Calculated properties

* 4H-silicon carbide, interstitial H adjacent to Ti replacing Si, 4H polytype, charge -1, on the Si site with 4 C at 1.88 to 1.89 Å, atom: Ti with 1 H at 1.74 Å and 4 C at 2.02 to 2.09 Å, part of the defect: HSE06 ΔSCF on r2SCAN geometries (remark: such values missed their lab check, which had only other elements) Ti 2p core-level shift with respect to Ti_Si in the 0 charge state -0.55 eV
* tetragonal SrTiO3 (I4/mcm), Ag on Ti's site, charge -3, atom: Ti with 6 O at 1.78 to 2.05 Å, 3.9 Å from the defect: HSE06 ΔSCF on r2SCAN geometries (remark: such values missed their lab check, which had only other elements) Ti 2p binding energy shift with respect to the pristine bulk -0.81 eV